Sn₂Au₁₅La₂ (space group R3̄m); DFT (r2SCAN); CIE 1976 lightness: 77; colour parameter a*: 4; CIELAB b*: 2; chroma C*: 5
Mg₂SbN (space group R3̄m); DFT (r2SCAN); CIE 1976 lightness: 77; colour parameter a*: -5; CIELAB b*: 6; chroma C*: 8
Hf₆Ge₂B (space group P6̄2m); DFT (r2SCAN); CIE 1976 lightness: 80; colour parameter a*: -2; CIELAB b*: 8; chroma C*: 8
AuCu₂GeSe₄ (space group I4̄2m); DFT (r2SCAN); CIE 1976 lightness: 55; colour parameter a*: 5; CIELAB b*: -4; chroma C*: 6